First-principles data

Task: estimate the PET-OMat-S (machine-learned potential) result for Ca$_4$HfN$_4$ in P$\bar{1}$ ((100) biaxial strain, ε = -1%).
Answer: energy relative to the unstrained structure 1.670 meV atom⁻¹ and half-trace of the in-plane stress tensor (compression negative) -1.574 GPa

Q: What does DFT-LDA give for ZrPtS$_4$ in P2/m ((100) biaxial strain, ε = -0.75%)?
A: The calculated minimum direct band gap is 0.764 eV.

Task: estimate the MACE-MPA-0+D3(BJ) (machine-learned potential) result for MnSe in Cmc2$_1$ ([010] axis strained uniaxially by +2%) (remark: doubtful).
Answer: energy relative to the unstrained structure 1.043 meV atom⁻¹ and uniaxial tensile stress (negative in compression) 0.683 GPa

Task: estimate the PBEsol0 result for In$_3$GaN$_4$ in Pm (+1.2% [010]/[100] shear strain).
Answer: calculated bandgap energy 1.70 eV

Q: What does GGA-PBEsol give for K$_2$NiO$_2$ in I4/mmm ((001) biaxial strain, ε = -1%) (remark: without LO-TO splitting)?
A: The highest optical phonon frequency at Γ is 828 cm⁻¹.

Task: estimate the GGA-PBE result for MoAl2 in I4/mmm.
Answer: atomic volume 15.5 A^3/atom

Q: What does PBE+rVV10L give for orthorhombic LaTaO$_4$ ((001) biaxial strain, ε = +3.6%)?
A: The calculated minimum direct band gap is 3.313 eV.

Q: What does r²SCAN give for B2 MgAg in Pm$\bar{3}$m?
A: The ΔH$_f$ is -0.22 eV atom⁻¹.
As measured, it has a formation enthalpy of -37.6 kJ/mol (B2).